First-principles data

## In₂Al₃P₅ (space group #36), silicon replacing phosphorus
r2SCAN, against HSE06's band edges results
defect's donor level, below the conduction-band bottom: 2.29 eV
dopant acceptor level above the valence-band top: 0.59 eV
defect's deepest level, from the nearer band edge: 0.59 eV

## Mg₃CdO₄ (space group #47), copper replacing magnesium
r2SCAN, against HSE06's band edges results
defect's donor level, below the conduction-band bottom: 2.33 eV
defect's acceptor level, above the valence-band top: 3.07 eV
depth of Cu's deepest level: 1.11 eV

## Ba₃SiTe₅ (space group #130), hydrogen interstitial
r2SCAN, against HSE06's band edges results
defect's donor level, below the conduction-band bottom: 0.67 eV
defect's acceptor level, above the valence-band top: 0.78 eV
defect's deepest level, from the nearer band edge: 0.67 eV
formation energy of interstitial H⁺ at the valence-band top: 0.47 eV

## Ba₄ZrS₆ (space group #167), potassium replacing barium
r2SCAN, against HSE06's band edges results
defect's donor level, below the conduction-band bottom: 2.30 eV
defect's acceptor level, above the valence-band top: 0.51 eV
defect's deepest level, from the nearer band edge: 0.51 eV
peak energy of the acceptor's emission: 1.74 eV
defect's classical barrier to capture: 1.24 eV

## Zn₃BeTe₄ (space group #156), hydrogen interstitial
r2SCAN+rVV10, against HSE06's band edges results
defect's donor level, below the conduction-band bottom: 2.17 eV
defect's acceptor level, above the valence-band top: 0.40 eV
defect's deepest level, from the nearer band edge: 0.40 eV
formation energy of interstitial H⁺ at the valence-band top: 1.39 eV

## Li₈Mg₃Zn₃S₁₀ (space group #25), phosphorus replacing sulfur
r2SCAN, against HSE06's band edges results
defect's donor level, below the conduction-band bottom: 3.28 eV
defect's acceptor level, above the valence-band top: 1.54 eV
defect's deepest level, from the nearer band edge: 1.54 eV
defect's classical barrier to capture: 1.58 eV

## GaAl3N4 (space group Pmn21), interstitial Cl
r2SCAN, against HSE06's band edges results
defect's donor level, below the conduction-band bottom: 1.88 eV
defect's acceptor level, above the valence-band top: 3.45 eV
defect's deepest level, from the nearer band edge: 1.88 eV

## Cs₂Cd₃Te₄ (space group #72), antimony replacing tellurium
r2SCAN+rVV10, against HSE06's band edges results
defect's donor level, below the conduction-band bottom: 1.77 eV
defect's acceptor level, above the valence-band top: 0.85 eV
defect's deepest level, from the nearer band edge: 0.85 eV
peak energy of the acceptor's emission: 1.23 eV
defect's classical barrier to capture: 0.90 eV

## HfSiO4 (space group I41/amd), interstitial Cu
r2SCAN, against HSE06's band edges results
defect's donor level, below the conduction-band bottom: 1.63 eV
defect's acceptor level, above the valence-band top: 5.62 eV
defect's deepest level, from the nearer band edge: 2.07 eV

## MgZn₂Te₂Se (space group #156), hydrogen interstitial
r2SCAN+rVV10, against HSE06's band edges results
defect's donor level, below the conduction-band bottom: 1.60 eV
defect's acceptor level, above the valence-band top: 0.71 eV
defect's deepest level, from the nearer band edge: 0.71 eV
formation energy of interstitial H⁺ at the valence-band top: 1.30 eV

## LaAsN₂ (space group #14), germanium replacing arsenic
r2SCAN, against HSE06's band edges results
defect's donor level, below the conduction-band bottom: 1.07 eV
defect's acceptor level, above the valence-band top: 0.71 eV
defect's deepest level, from the nearer band edge: 0.71 eV

## TaAg₃Po₄ (space group #215), hydrogen interstitial
r2SCAN+rVV10, against HSE06's band edges results
defect's donor level, below the conduction-band bottom: 1.43 eV
defect's acceptor level, above the valence-band top: 0.39 eV
defect's deepest level, from the nearer band edge: 0.39 eV
formation energy of interstitial H⁺ at the valence-band top: 1.52 eV